CuHg2BS4 (space group I-4, #82) | r²SCAN | VB1–VB2 splitting 0.00 eV
K3AlTe3 (space group P2_1/c, #14) | r²SCAN+rVV10 | VB1–VB2 splitting 0.00 eV
La2O2(SeO3) (space group Pc, #7) | r²SCAN | VB1–VB2 splitting 0.00 eV
LiTl2AgTe2 (space group Ibam, #72) | r²SCAN+rVV10 | VB1–VB2 splitting 0.04 eV
ordered AgTe0.5SeS0.5 (space group Cmc2_1, #36) | r²SCAN+rVV10 | VB1–VB2 splitting 0.00 eV
CaPb3S4 (space group Cmmm, #65) | r²SCAN+rVV10 | VB1–VB2 splitting 1.72 eV
LiH3F4 (space group R-3c) | r²SCAN | VB1–VB2 splitting 0.14 eV
C8H13NO6 (space group P2_1, #4) | r²SCAN+rVV10 | VB1–VB2 splitting 0.00 eV
Ca5Ga2Sb6 (space group Pbam, #55) | r²SCAN+rVV10 | VB1–VB2 splitting 0.00 eV
PbSn3Cl8 (space group Pm-3m) | r²SCAN+rVV10 | VB1–VB2 splitting 0.00 eV
TlCdAlF6 (space group Imma) | r²SCAN | VB1–VB2 splitting 0.00 eV
SrGaSiH (space group P3m1) | r²SCAN | VB1–VB2 splitting 0.12 eV
SrIn2N2 (space group P6_3/mmc, #194) | r²SCAN | VB1–VB2 splitting 0.56 eV
thortveitite-type cadmium pyroarsenate (space group C2/m, #12) | r²SCAN | VB1–VB2 splitting 0.31 eV
KVO2(SO4) (space group P2_12_12_1, #19) | r²SCAN | VB1–VB2 splitting 0.00 eV
RbSbSeO6 (space group P312, #149) | r²SCAN | VB1–VB2 splitting 0.00 eV
NaCuIn2Se4 (space group I-4) | r²SCAN+rVV10 | VB1–VB2 splitting 0.03 eV
C3H19NNa2O12P2 (space group P-1, #2) | r²SCAN+rVV10 | VB1–VB2 splitting 0.26 eV
Rb4KTl3Cl8 (space group R-3m, #166) | r²SCAN+rVV10 | VB1–VB2 splitting 0.00 eV
Sr5Al2F16 (space group Ccce, #68) | r²SCAN | VB1–VB2 splitting 0.00 eV
RbBi2(SeO3)F5 (space group P2_1/c, #14) | r²SCAN | VB1–VB2 splitting 0.34 eV
ordered Hf0.5Ti0.5IrSb (space group Pm, #6) | r²SCAN | VB1–VB2 splitting 0.00 eV
LiTl2GaI4 (space group P2/m, #10) | r²SCAN+rVV10 | VB1–VB2 splitting 1.64 eV
K2AgF3 (space group Immm, #71) | r²SCAN | VB1–VB2 splitting 0.01 eV
Ag5SbS4Br2 (space group Amm2, #38) | r²SCAN | VB1–VB2 splitting 0.00 eV
AcSnSbO6 (space group P-31c, #163) | r²SCAN | VB1–VB2 splitting 0.00 eV
CaCO3·H2O (space group P31) | r²SCAN+rVV10 | VB1–VB2 splitting 0.00 eV
Pb3As2Te2S4 (space group R-3m, #166) | r²SCAN+rVV10 | VB1–VB2 splitting 0.43 eV
LiB6O9F (space group Pna2_1, #33) | r²SCAN | VB1–VB2 splitting 0.00 eV
Rb3NdAc2S6 (space group C2/m, #12) | r²SCAN+rVV10 | VB1–VB2 splitting 0.00 eV
Cu2GaBS4 (space group I-4, #82) | r²SCAN | VB1–VB2 splitting 0.10 eV
CaB2S4 (space group Pbcn) | r²SCAN | VB1–VB2 splitting 0.00 eV